Computed values

When the complex formed by a C dopant on an O site and a Ta dopant on a Zr site in monoclinic zirconium oxide (P2_1/c) (charge 0, spin 1/2, on the O site with 4 Zr at a mean 2.21 Å, about C1 symmetry, nucleus: Zr with 6 O at 2.04 to 2.29 Å and 1 C at 2.35 Å, 2.35 Å from the atom with the most spin) is calculated with DD-PBE0 on HSE06 geometries (remark: not checked against measurements; this charge is never the stable one), the quadrupole interaction constant eQV_zz/h for zirconium-91 is -20.3 MHz.